We ran transition-state theory on ωB97M-V//r2SCAN+rVV10 on the reaction O-[C3H9Si]* + InCp → O-In* + [C3H9Si]C5H5 (InCp = (cyclopentadienyl)indium) at a full inhibitor layer of (dimethylamino)trimethylsilane (bound by SiMe3(NMe2) + H* → SiC3H9* + C2H7N; 2.7 per nm²) on amorphous Al2O3 with 7.2 OH per 100 Å² of surface (lateral cell area 1.11 nm², under 10 Pa of gas) (remark: not checked against measurements; an unconfirmed saddle; one patch of a glass that a learned potential made; the slab has a lower form; with estimated vibrations) and found that its log10 of the rate constant from the adsorbed state in s⁻¹ at 250 °C is -11.3.

When the reaction [C7H5O2]* + Hf(NMe2)4 → NMe2* + [C7H5O2]Hf(NMe2)3 (Hf(NMe2)4 = tetrakis(dimethylamido)hafnium) at a full inhibitor layer of benzoic acid (bound by PhCOOH + NH2* → C7H5O2* + NH3; 4.3 per nm²), less one molecule per cell, on amorphous Si3N4 with 4.3 NH2 and 4.3 NH per nm² (1.16 nm² cell, gas at 10 Pa) is calculated with transition-state theory on optB88-vdW//r2SCAN+rVV10 (remark: not checked against measurements; from a constrained structure, not a true saddle; its edge-sharing tetrahedra may be unusually reactive; one patch of a glass that a learned potential made; the slab has a lower form; with estimated vibrations), the log10 of the rate constant from the adsorbed state in s⁻¹ at 250 °C is -34.6.

We ran transition-state theory on optB88-vdW//r2SCAN+rVV10 on the reaction Ru(tmm)(CO)3 → Ru(tmm)(CO)2* + CO (Ru(tmm)(CO)3 = tricarbonyl(trimethylenemethane)ruthenium) at a full inhibitor layer of (dimethylamino)trimethylsilane (bound by SiMe3(NMe2) + H* → SiC3H9* + C2H7N; 2.7 per nm²) on amorphous MoO3 with 4.1 × 10¹⁴ OH/cm² (model of Mo native oxide) (lateral cell area 1.46 nm², under 10 Pa of gas) (remark: not checked against measurements; one patch of a glass that a learned potential made; with estimated vibrations) and found that its log10 of the rate constant from the adsorbed state in s⁻¹ at 250 °C is -4.7, its log10 of the rate constant of the reverse reaction in s⁻¹ at 250 °C is 9.7, its log10 of the first-order rate constant for desorption of the gaseous product in s⁻¹ at 250 °C is 12.5 and its log10 of the probability of reaction per gas-surface collision at 250 °C is -16.8.

We ran transition-state theory on optB88-vdW//r2SCAN+rVV10 on the reaction Si-H* + Hf(NEtMe)4 → Si-Hf(NEtMe)3* + HNEtMe (Hf(NEtMe)4 = tetrakis(ethylmethylamido)hafnium) on α-cristobalite SiO2(101) slab with 4.9 Si-H terminations per nm² of surface (lateral cell area 1.63 nm², under 10 Pa of gas) (remark: r2SCAN+rVV10 missed its lab check on sticking probabilities; with estimated vibrations) and found that its log10 of the rate constant from the adsorbed state in s⁻¹ at 250 °C is -3.4.

We ran transition-state theory on optB88-vdW//r2SCAN+rVV10 on the reaction HfCl4 → HfCl3* + Cl* at a full inhibitor layer of (dimethylamino)dimethyl(3,3,3-trifluoropropyl)silane (bound by SiMe2(C2H4CF3)(NMe2) → SiC6H13NF3* + CH3*; 1.3 per nm²), less one molecule per cell, on bare W(110) surface (lateral cell area 1.48 nm², under 10 Pa of gas) (remark: not checked against measurements; with estimated vibrations) and found that its log10 of the rate constant from the adsorbed state in s⁻¹ at 250 °C is 10.4.

We ran transition-state theory on HSE06-D3(BJ)//r2SCAN+rVV10 on the reaction RuCpEt(CO)2 → Ru(C5H5)Et(CO)* + CO (RuCpEt(CO)2 = dicarbonyl(cyclopentadienyl)(ethyl)ruthenium) on wurtzite-structure (B4) CoO(0001) with 5.7 bridging OH per nm², standing in for the native oxide of cobalt (lateral cell area 1.40 nm², under 10 Pa of gas) (remark: r2SCAN+rVV10 missed its lab check on sticking probabilities; a higher saddle may lie on the way; with estimated vibrations) and found that its log10 of the rate constant from the adsorbed state in s⁻¹ at 250 °C is -8.9.

When the reaction RuCp2 → Ru(C5H5)* + C5H5* (RuCp2 = bis(cyclopentadienyl)ruthenium) on hydroxylated monoclinic HfO2(-111), with 2.3 terminal OH and 2.3 bridging OH per nm² (1.31 nm² cell, gas at 10 Pa) is calculated with transition-state theory on rev-vdW-DF2//r2SCAN+rVV10 (remark: this method missed its lab check on sticking probabilities; the adsorbed and transition states count from slightly different forms of the surface; with estimated vibrations), the log10 of the rate constant from the adsorbed state in s⁻¹ at 250 °C is -6.9.

We ran transition-state theory on optB88-vdW//r2SCAN+rVV10 on the reaction Hf(NMe2)4 → Hf(NMe2)3* + NMe2* (Hf(NMe2)4 = tetrakis(dimethylamido)hafnium) at a full inhibitor layer of 1,3-diisopropylimidazol-2-ylidene (bound by IiPr → C9H15N2* + ½ H2; 1.9 per nm²) on bare Ru(0001) surface (lateral cell area 1.57 nm², under 10 Pa of gas) (remark: not checked against measurements; from a constrained structure, not a true saddle; with estimated vibrations) and found that its log10 of the rate constant from the adsorbed state in s⁻¹ at 250 °C is -39.6.

When the reaction O-H* + Ru(EtCp)2 → O-Ru(EtCp)* + EtCpH (Ru(EtCp)2 = bis(ethylcyclopentadienyl)ruthenium) on disordered RuO2 layer on Ru(0001), with 3.8 OH per nm² (a model of ruthenium's native oxide) (1.57 nm² cell, gas at 10 Pa) is calculated with transition-state theory on optB88-vdW//r2SCAN+rVV10 (remark: r2SCAN+rVV10 missed its lab check on sticking probabilities; a lower path may exist; an upper limit; its electronic state is in doubt; one patch of a glass that a learned potential made; with estimated vibrations), the log10 of the rate constant from the adsorbed state in s⁻¹ at 250 °C is -0.6.

When the reaction Ru(C6H6)(chd·H)* + H2 → RuH(C6H6)* + chd·H2 on Si(100)-(2×1), with one H on each dimer atom, carrying the product of Si-H* + Ru(C6H6)(chd) → Si-Ru(C6H6)(chd·H)* (lateral cell area 1.18 nm², under 10 Pa of gas) is calculated with transition-state theory on ωB97M-V//r2SCAN+rVV10 (remark: not checked against measurements; a higher saddle may lie on the way; a lower path may exist; the saddle covers only part of the step), the log10 of the rate constant from the adsorbed state in s⁻¹ at 250 °C is -0.2.

When the reaction [C4H7O]* + Ru(EtCp)2 → EtCp* + [C4H7O]Ru(EtCp)* (Ru(EtCp)2 = bis(ethylcyclopentadienyl)ruthenium) at a full inhibitor layer of butanal (bound by butanal → C4H7O* + ½ H2; 6.1 per nm²), less one molecule per cell, on bare Co(0001) surface (lateral cell area 1.47 nm², under 10 Pa of gas) is calculated with transition-state theory on r2SCAN+rVV10 (remark: not checked against measurements; a structure isn't fully relaxed; from a constrained structure, not a true saddle; the reference layer relaxed to a lower form; with estimated vibrations), the log10 of the rate constant from the adsorbed state in s⁻¹ at 250 °C is -46.3.

When the reaction MoCl5 → MoCl4* + Cl* at a full inhibitor layer of aniline (bound by aniline + OH* → C6H6N* + H2O; 3.3 per nm²) on hydroxylated hexagonal La2O3(0001) (10.0 OH/nm²) (lateral cell area 1.20 nm², under 10 Pa of gas) is calculated with transition-state theory on rev-vdW-DF2//r2SCAN+rVV10 (remark: not checked against measurements; a higher saddle may lie on the way; an unconfirmed saddle; other bonds change too; the adsorbed precursor is ionized, so this holds only at about one per cell; the inhibitors move aside, over an unknown barrier; the slab has a lower form; the surface has many forms, and lower ones may exist; with estimated vibrations), the log10 of the rate constant from the adsorbed state in s⁻¹ at 400 °C is 4.5.

We ran transition-state theory on rev-vdW-DF2//r2SCAN+rVV10 on the reaction NiCp2 → C10H9Ni* + H* (by C-H scission, with the H going to the surface's N; NiCp2 = bis(cyclopentadienyl)nickel) on clean TiN(100) surface (lateral cell area 1.16 nm², under 10 Pa of gas) (remark: this method missed its lab check on sticking probabilities; a higher saddle may lie on the way; a lower path may exist; the adsorbed molecule has a nearly broken bond; with estimated vibrations) and found that its log10 of the rate constant from the adsorbed state in s⁻¹ at 250 °C is -1.6.

We ran transition-state theory on optB88-vdW//r2SCAN+rVV10 on the reaction Ru(tmm)(CO)3 → Ru(CO)3* + tmm* (Ru(tmm)(CO)3 = tricarbonyl(trimethylenemethane)ruthenium) at a full inhibitor layer of p-toluidine (bound by toluidine → C7H8N* + ½ H2; 4.0 per nm²), less one molecule per cell, on bare Cu(111) surface (lateral cell area 1.48 nm², under 10 Pa of gas) (remark: not checked against measurements; from a constrained structure, not a true saddle; the inhibitors move aside, over an unknown barrier; the top may be a constrained point on the way into the layer; with estimated vibrations) and found that its log10 of the rate constant from the adsorbed state in s⁻¹ at 250 °C is 3.5.

When the reaction Si-H* + HfCp(NMe2)3 → Si-NMe2* + HfH(C5H5)(NMe2)2 (HfCp(NMe2)3 = (cyclopentadienyl)tris(dimethylamido)hafnium) on Si0.5Ge0.5(100)-2×1 surface with one hydrogen atom bonded to each end of every dimer (lateral cell area 1.22 nm², under 10 Pa of gas) is calculated with transition-state theory on ωB97M-V//r2SCAN+rVV10 (remark: r2SCAN+rVV10 missed its lab check on sticking probabilities; one random arrangement of the alloy; with estimated vibrations), the log10 of the rate constant from the adsorbed state in s⁻¹ at 250 °C is 3.1.

We ran transition-state theory on HSE06-D3(BJ)//r2SCAN+rVV10 on the reaction Ru(EtCp)2 → Ru(EtCp)* + EtCp* (Ru(EtCp)2 = bis(ethylcyclopentadienyl)ruthenium) at a full inhibitor layer of aniline (bound by aniline + OH* → C6H6N* + H2O; 4.9 per nm²), less one molecule per cell, on hydroxylated w-ZnO(0001) with 5.6 bridging OH nm⁻² (lateral cell area 1.44 nm², under 10 Pa of gas) (remark: not checked against measurements; a structure isn't fully relaxed; a surface atom is drawn up, over an unknown barrier; from a constrained structure, not a true saddle; the polar slab has an unscreened field; with estimated vibrations) and found that its log10 of the rate constant from the adsorbed state in s⁻¹ at 250 °C is -74.7.

We ran transition-state theory on optB88-vdW//r2SCAN+rVV10 on the reaction [C4H9S]* + Hf(NMe2)4 → NMe2* + [C4H9S]Hf(NMe2)3 (Hf(NMe2)4 = tetrakis(dimethylamido)hafnium) at a full inhibitor layer of butanethiol (bound by BuSH → C4H9S* + H*; 3.6 per nm²), less one molecule per cell, on bare CoSi2(111), ending in a Si-Co-Si trilayer (1.10 nm² cell, gas at 10 Pa) (remark: not checked against measurements; with estimated vibrations) and found that its log10 of the rate constant from the adsorbed state in s⁻¹ at 250 °C is -9.6.

We ran transition-state theory on r2SCAN+rVV10 on the reaction Hf(NMe2)4 → C8H23HfN4* + H* (by C-H scission; Hf(NMe2)4 = tetrakis(dimethylamido)hafnium) at a full inhibitor layer of butanal (bound by butanal → C4H7O* + H*; 3.8 per nm²), less one molecule per cell, on clean TiSi2(001) with the C54 structure (lateral cell area 1.57 nm², under 10 Pa of gas) (remark: not checked against measurements; the inhibitors move aside, over an unknown barrier; the slab has a lower form; with estimated vibrations) and found that its log10 of the rate constant from the adsorbed state in s⁻¹ at 250 °C is -3.7 and its log10 of the probability of reaction per gas-surface collision at 250 °C is -13.2.